{"compound": "Li₂NbF₆", "space_group": "P3̄1m", "method": "DFT (PBE)", "maximum on-site magnetic moment [Bohr magnetons]": 0.48, "μ_0M_s [T]": 0.00, "energy advantage of parallel spin alignment over the best alternative arrangement [meV per magnetic atom]": 0.0}
{"compound": "CuNiO₂", "space_group": "P3₁21", "method": "r2SCAN meta-GGA", "maximum on-site magnetic moment [Bohr magnetons]": 1.50, "μ_0M_s [T]": 0.31}